[r²SCAN] monoclinic calcium aluminum nitride Ca3Al2N4 (space group P2_1/c): average Bader volume of Ca = 12.8 Å3, average Bader volume of Al = 3.9 Å3, average Bader volume of N = 18.9 Å3
[r²SCAN+rVV10] monoclinic lithium thallium scandium bromide LiTlScBr5 (space group C2/c): average Bader volume of Li = 3.9 Å3, average Bader volume of Tl = 32.8 Å3, average Bader volume of Sc = 10.4 Å3, average Bader volume of Br = 39.0 Å3
[r²SCAN] orthorhombic Ti2MnCo3 intermetallic (space group Cmmm): average Bader volume of Ti = 9.6 Å3, average Bader volume of Mn = 11.9 Å3, average Bader volume of Co = 15.3 Å3
[r²SCAN] tetragonal Fe2Pt9Ag intermetallic (space group P4/mmm): average Bader volume of Fe = 9.4 Å3, average Bader volume of Pt = 16.4 Å3, average Bader volume of Ag = 13.5 Å3
[r²SCAN] orthorhombic manganese ruthenium silicide MnRuSi2 (space group Pmma): average Bader volume of Mn = 10.6 Å3, average Bader volume of Ru = 15.2 Å3, average Bader volume of Si = 10.2 Å3
[r²SCAN+rVV10] Cs10Te4Se (space group I4/m): average Bader volume of Cs = 43.2 Å3, average Bader volume of Te = 66.0 Å3, average Bader volume of Se = 52.7 Å3
[r²SCAN] monoclinic Hf4CO (space group P2_1/c): average Bader volume of Hf = 17.5 Å3, average Bader volume of C = 14.1 Å3, average Bader volume of O = 10.2 Å3
[r²SCAN] LiSm2OsO6 (space group P21/c): average Bader volume of Li = 2.9 Å3, average Bader volume of Sm = 14.8 Å3, average Bader volume of Os = 10.4 Å3, average Bader volume of O = 12.6 Å3
[r²SCAN] layered perovskite Sr2RuO4 (space group I4/mmm): average Bader volume of Sr = 16.3 Å3, average Bader volume of Ru = 10.2 Å3, average Bader volume of O = 13.3 Å3
[r²SCAN] orthorhombic chromium iridium boride Cr2IrB2 (space group Immm): average Bader volume of Cr = 9.4 Å3, average Bader volume of Ir = 17.3 Å3, average Bader volume of B = 8.4 Å3
[r²SCAN+rVV10] monoclinic strontium lead selenide SrPb5Se6 (space group C2/m): average Bader volume of Sr = 19.4 Å3, average Bader volume of Pb = 25.8 Å3, average Bader volume of Se = 33.8 Å3
[r²SCAN] Ca2Pd4AlSn3 (space group P-4m2): average Bader volume of Ca = 14.8 Å3, average Bader volume of Pd = 25.3 Å3, average Bader volume of Al = 11.9 Å3, average Bader volume of Sn = 23.8 Å3
[r²SCAN+rVV10] monoclinic bismuth antimonide BiSb9 (space group Cm): average Bader volume of Bi = 31.6 Å3, average Bader volume of Sb = 31.2 Å3
[r²SCAN+rVV10] monoclinic PdGa2I4Br2Cl2 (space group C2/m): average Bader volume of Pd = 19.9 Å3, average Bader volume of Ga = 13.4 Å3, average Bader volume of I = 43.0 Å3, average Bader volume of Br = 38.8 Å3, average Bader volume of Cl = 35.5 Å3
[r²SCAN] tetragonal Pb6(BAs4O16)(AsO4) (space group P-4): average Bader volume of Pb = 22.8 Å3, average Bader volume of B = 1.1 Å3, average Bader volume of As = 7.8 Å3, average Bader volume of O = 15.8 Å3
[r²SCAN] orthorhombic FeRu3 intermetallic (space group Pmm2): average Bader volume of Fe = 10.2 Å3, average Bader volume of Ru = 14.1 Å3
[r²SCAN] tetragonal CaY2Pt3 intermetallic (space group P4/mmm): average Bader volume of Ca = 13.2 Å3, average Bader volume of Y = 14.1 Å3, average Bader volume of Pt = 28.6 Å3
[r²SCAN] orthorhombic ordered SrIn0.5Ga1.5 (space group Fmmm): average Bader volume of Sr = 21.5 Å3, average Bader volume of In = 34.6 Å3, average Bader volume of Ga = 29.1 Å3
[r²SCAN+rVV10] hexagonal barium gold antimonide BaAuSb (space group P-6m2): average Bader volume of Ba = 27.8 Å3, average Bader volume of Au = 30.9 Å3, average Bader volume of Sb = 33.6 Å3
[r²SCAN+rVV10] triclinic C12H16Cl2CuN4O8 (space group P-1): average Bader volume of N = 12.2 Å3, average Bader volume of H = 5.2 Å3, average Bader volume of Cu = 10.6 Å3, average Bader volume of C = 9.9 Å3, average Bader volume of O = 16.2 Å3, average Bader volume of Cl = 5.3 Å3
[r²SCAN] trigonal francium sodium cadmium fluoride Fr3NaCd2F9 (space group P-3m1): average Bader volume of Fr = 34.7 Å3, average Bader volume of Na = 8.5 Å3, average Bader volume of Cd = 13.4 Å3, average Bader volume of F = 15.1 Å3
[r²SCAN] orthorhombic Mg6Zn2In intermetallic (space group Immm): average Bader volume of Mg = 9.4 Å3, average Bader volume of Zn = 38.8 Å3, average Bader volume of In = 53.0 Å3
[r²SCAN+rVV10] monoclinic Rb2(OH)Br (space group P2_1/m): average Bader volume of Rb = 28.4 Å3, average Bader volume of O = 20.9 Å3, average Bader volume of H = 4.1 Å3, average Bader volume of Br = 45.0 Å3
[r²SCAN] tetragonal Mg4Ga2Bi intermetallic (space group I-4m2): average Bader volume of Mg = 8.2 Å3, average Bader volume of Ga = 37.8 Å3, average Bader volume of Bi = 52.5 Å3
[r²SCAN] trigonal BaRu(AsO4)2 (space group P-3): average Bader volume of Ba = 24.9 Å3, average Bader volume of Ru = 10.5 Å3, average Bader volume of As = 7.9 Å3, average Bader volume of O = 14.8 Å3
[r²SCAN] SrSc(PO4)2 (space group C2/m): average Bader volume of Sr = 17.2 Å3, average Bader volume of Sc = 8.3 Å3, average Bader volume of P = 2.8 Å3, average Bader volume of O = 16.4 Å3
[r²SCAN] tetragonal iron palladium telluride Fe4Pd15Te (space group P4/mmm): average Bader volume of Fe = 10.8 Å3, average Bader volume of Pd = 15.7 Å3, average Bader volume of Te = 19.1 Å3
[r²SCAN] cubic Y2Rh6SiB (space group Fm-3m): average Bader volume of Y = 14.2 Å3, average Bader volume of Rh = 19.3 Å3, average Bader volume of Si = 8.5 Å3, average Bader volume of B = 6.0 Å3
[r²SCAN] tetragonal calcium rhodium aluminum silicide CaRhAlSi2 (space group I-4m2): average Bader volume of Ca = 12.8 Å3, average Bader volume of Rh = 21.8 Å3, average Bader volume of Al = 6.5 Å3, average Bader volume of Si = 21.8 Å3
[r²SCAN+rVV10] monoclinic potassium lithium bismuth chloride K2LiBiCl6 (space group P2_1/c): average Bader volume of K = 21.0 Å3, average Bader volume of Li = 3.8 Å3, average Bader volume of Bi = 19.9 Å3, average Bader volume of Cl = 33.1 Å3
[r²SCAN] rhombohedral nickel antimonide Ni2Sb3 (space group R-3c): average Bader volume of Ni = 13.4 Å3, average Bader volume of Sb = 23.9 Å3
[r²SCAN] cubic Fe7Co intermetallic (space group Im-3m): average Bader volume of Fe = 11.5 Å3, average Bader volume of Co = 12.0 Å3